tetragonal P42/nmc ZrO2 with Sc substituting 6.25% of the cation sites and charge-compensating vacancies on 1.56% of the O sites, no applied stress, one SQS realization with cell contents Zr30Sc2O63 / HSE06 on r2SCAN+rVV10 geometries (remark: the same calculation in r2SCAN+rVV10 missed its lab check) / energy referenced to the polar Pca21 structure 16.8 meV per formula unit
antipolar Hf0.5Zr0.5O2 (orthorhombic, Pbca, No. 61) with cation-site occupancies of 12.5% La and 6.25% Ce and a compensating O-site vacancy fraction of 3.12%, no applied stress, one SQS realization with cell contents Hf13Zr13La4Ce2O62 / HSE06 on r2SCAN+rVV10 geometries (remark: not checked against measurements; the polar phase is strongly distorted; the antipolar phase is strongly distorted) / energy referenced to the polar Pca21 structure 9.0 meV per formula unit
tetragonal P42/nmc HfO2 with Er substituting 6.25% of the cation sites and charge-compensating vacancies on 1.56% of the O sites, no applied stress, one SQS realization with cell contents Hf30Er2O63 / LDA (remark: the same calculation in r2SCAN+rVV10 missed its lab check) / energy referenced to the polar Pca21 structure 26.8 meV per formula unit
tetragonal (P42/nmc) HfO2 with Nd on 12.5% of the cation sites and compensating vacancies on 3.12% of the O sites, stress-free, one quasi-random Hf28Nd4O62 cell / r2SCAN+rVV10 (remark: this method missed its lab check; the polar phase is strongly distorted; the tetragonal cell is distorted, and is tetragonal only on average) / energy referenced to the polar Pca21 structure -10.5 meV per formula unit
tetragonal polymorph of ZrO2 (P42/nmc), fully relaxed cell / HSE06 on r2SCAN+rVV10 geometries (remark: the same calculation in r2SCAN+rVV10 missed its lab check) / energy referenced to the polar Pca21 structure 31.7 meV per formula unit
Ti-doped tetragonal Hf0.5Zr0.5O2 (P42/nmc) with 12.5% of the cation sites substituted, no applied stress, one SQS realization with cell contents Hf14Zr14Ti4O64 / PBEsol (remark: the same calculation in r2SCAN+rVV10 missed its lab check; the tetragonal cell is distorted, and is tetragonal only on average) / energy referenced to the polar Pca21 structure 25.5 meV per formula unit
antipolar orthorhombic (Pbca) Hf0.5Zr0.5O2 with Sm on 6.25% of the cation sites and compensating vacancies on 1.56% of the O sites, stress-free, one quasi-random Hf15Zr15Sm2O63 cell / LDA (remark: not checked against measurements) / energy referenced to the polar Pca21 structure -11.1 meV per formula unit
antipolar orthorhombic (Pbca) ZrO2 with Mg on 3.12% of the cation sites and compensating vacancies on 1.56% of the O sites, stress-free, one quasi-random Zr31MgO63 cell / PBEsol (remark: not checked against measurements) / energy referenced to the polar Pca21 structure -8.2 meV per formula unit
antipolar orthorhombic (Pbca) Hf0.5Zr0.5O2 with V on 12.5% of the cation sites and N on 6.25% of the anion sites, stress-free, one quasi-random Hf14Zr14V4O60N4 cell / r2SCAN (remark: not checked against measurements) / energy referenced to the polar Pca21 structure 32.3 meV per formula unit
tetragonal ZrO2 in P42/nmc with non-compensating O vacancies at 4.69% of the O sites, Zr32O61 cell at its equilibrium lattice parameters / PBEsol (remark: the same calculation in r2SCAN+rVV10 missed its lab check) / energy referenced to the polar Pca21 structure 15.7 meV per formula unit
P42/nmc-phase Hf0.5Zr0.5O2 with 6.25% Sc cation substitution, charge-compensated by vacancies on 1.56% of O sites, plus uncompensated vacancies on another 1.56% of O sites, no applied stress, one SQS realization with cell contents Hf15Zr15Sc2O62 / r2SCAN (remark: the same calculation in r2SCAN+rVV10 missed its lab check) / energy referenced to the polar Pca21 structure 28.2 meV per formula unit
tetragonal P42/nmc Hf0.5Zr0.5O2 with Al and Ta substituting 12.5% and 12.5% of the cations, respectively, no applied stress, one SQS realization with cell contents Hf12Zr12Al4Ta4O64 / r2SCAN (remark: the same calculation in r2SCAN+rVV10 missed its lab check; the tetragonal cell is distorted, and is tetragonal only on average) / energy referenced to the polar Pca21 structure -7.7 meV per formula unit